strontium chromium fluoride (SrCrF6) (R-3m), (11-20) surface plane, t_film = 3.6 Å; r²SCAN; mean distance to the nearest neighbour: 1.914 Å; distance between the film's outermost nuclei: 2.500 Å; shortest distance between two atoms: 1.817 Å
Ti6In2N (P-3m1), (10-10) surface, 20.4 Å film; r²SCAN; mean distance to the nearest neighbour: 2.265 Å; distance between the film's outermost nuclei: 18.98 Å; shortest distance between two atoms: 2.012 Å
TaPd2Zn (P4/mmm), (110) surface, 6.0 Å film; r²SCAN; mean distance to the nearest neighbour: 2.667 Å; distance between the film's outermost nuclei: 4.217 Å; shortest distance between two atoms: 2.633 Å
gadolinium sulfide (GdS2) (P2_1/c), (001) surface plane, t_film = 11.6 Å; PBEsol; mean distance to the nearest neighbour: 2.483 Å; distance between the film's outermost nuclei: 9.971 Å; shortest distance between two atoms: 2.152 Å
NpO2 (Fm-3m), (110) surface, 9.4 Å film; PBEsol; mean distance to the nearest neighbour: 2.238 Å; distance between the film's outermost nuclei: 7.458 Å; shortest distance between two atoms: 2.188 Å
Ti2Ta2Ru3Cu (R3m), (11-20) surface, 4.4 Å film; r²SCAN; mean distance to the nearest neighbour: 2.514 Å; distance between the film's outermost nuclei: 2.294 Å; shortest distance between two atoms: 2.480 Å
Sc-Ru-Pt compound Sc3RuPt2, (10-10)-oriented slab, ~12 Å thick ({211} of the parent cubic lattice), outermost Pt replaced by Pd; PBEsol; mean distance to the nearest neighbour: 2.693 Å; height between the outermost atoms: 10.43 Å; distance from a replaced site to the nearest atom of the rest of the film: 2.586 Å
silver tin antimonide (AgSn5Sb4) (I4/mmm), (100) surface plane, t_film = 6.0 Å; r²SCAN; mean distance to the nearest neighbour: 2.881 Å; distance between the film's outermost nuclei: 3.574 Å; shortest distance between two atoms: 2.743 Å
Nb-V-Fe compound Nb2V3Fe (P6_3/mmc), (10-10) surface plane, t_film = 4.3 Å; r²SCAN; mean distance to the nearest neighbour: 2.383 Å; distance between the film's outermost nuclei: 2.330 Å; shortest distance between two atoms: 2.241 Å
FrCuF3 (I4/mcm), (100) surface, 6.6 Å film; r²SCAN; mean distance to the nearest neighbour: 2.083 Å; distance between the film's outermost nuclei: 5.449 Å; shortest distance between two atoms: 1.817 Å
iridium indium oxide (IrInO4) (P2_1/c), (001) surface plane, t_film = 7.8 Å; r²SCAN; mean distance to the nearest neighbour: 1.941 Å; distance between the film's outermost nuclei: 6.970 Å; shortest distance between two atoms: 1.832 Å
perovskite CrO3Sc(001) slab, t_film = 7.5 Å; HSE06 (remark: not the ground state); mean distance to the nearest neighbour: 1.958 Å; distance between the film's outermost nuclei: 6.630 Å; shortest distance between two atoms: 1.908 Å
Zr-Ir-Cu compound ZrIrCu (Cmcm), (100) surface plane, t_film = 6.3 Å; r²SCAN; mean distance to the nearest neighbour: 2.598 Å; distance between the film's outermost nuclei: 4.107 Å; shortest distance between two atoms: 2.547 Å
Co-Al compound CoAl3 (P6_3/mmc), (0001) surface plane, t_film = 15.0 Å; r²SCAN; mean distance to the nearest neighbour: 2.421 Å; distance between the film's outermost nuclei: 13.69 Å; shortest distance between two atoms: 2.376 Å
MgPd2 (Pnma), (001) surface, 8.1 Å film; r²SCAN; mean distance to the nearest neighbour: 2.635 Å; distance between the film's outermost nuclei: 6.576 Å; shortest distance between two atoms: 2.554 Å
Pt-Ag compound Pt4Ag, (101)-oriented slab, ~10 Å thick ({531} of the parent cubic lattice), outermost Pt replaced by Pd; PBEsol; mean distance to the nearest neighbour: 2.666 Å; height between the outermost atoms: 8.931 Å; distance from a replaced site to the nearest atom of the rest of the film: 2.634 Å